Computed values

trigonal O1 Rb6 Se2 (P-3m1) by HSE06 → mean electron effective mass 0.30 electron masses
monoclinic C15H7Cl2N4O2 (P21/c), external pressure of 1 GPa by HSE12s → mean electron effective mass 0.79 electron masses
K2CO3 (P21/m) by r²SCAN → mean electron effective mass 0.63 electron masses
B-type Y2O3 by r²SCAN → mean electron effective mass 1.13 electron masses
RbK2Cu3P2 (R-3m), +2.25% uniaxial strain along [11-20], other dimensions held by HSE06 (remark: doubtful) → mean electron effective mass 0.43 electron masses
tetragonal Cl5 Cs2 Tl1 (I4mm), under uniaxial strain of -1.5% in the [110] direction by WC → mean electron effective mass 0.72 electron masses
cubic perovskite KNbO3, external pressure of 8 GPa by WC → mean electron effective mass 0.37 electron masses
monoclinic C14H24Si2 (C2/m) by HSE06+D3 (remark: doubtful) → mean electron effective mass 2.33 electron masses
tetragonal ordered Al0.8Ga0.2As (I-4) by vdW-DF3-opt1 (remark: doubtful) → mean electron effective mass 0.33 electron masses
monoclinic C12H9NOS2 (P21/c) by r2SCAN+D3(BJ) (remark: doubtful) → mean electron effective mass 4.28 electron masses
monoclinic As2 C2 F12 N2 Te4 (P21/c) by LDA (remark: doubtful) → mean electron effective mass 2.98 electron masses
cubic Cl6 Pb1 Si1 (Fm-3m) by PBEsol+D3 → mean electron effective mass 0.34 electron masses